* aqueous cleavage of the Si-Si bond of Si(BH3⁻)(SiH3)(OH)-SiH3 (a cluster model of silicon with boron) by HF2⁻, 3 further explicit waters, etchant at 1 mol/L, direct path with no adduct: ωB97M-V/SMD//B3LYP-D4 (remark: this method missed its lab check; continuum solvation is poor at so high a charge) electronic energy of the pre-reaction complex with respect to the separated reactants -34.5 kJ mol⁻¹, electronic energy of the first transition state relative to the separated reactants (Si-F forms and Si-Si breaks) 26.1 kJ/mol, relative electronic energy of the bond-cleaved intermediate with a new group on the central atom (separated reactants as zero) 4.1 kJ mol⁻¹, E_el(TS2, 3 H transfers) − E_el(separated reactants) 19.7 kJ mol⁻¹, relative electronic energy of the product complex (separated reactants set to zero) -135.1 kJ mol⁻¹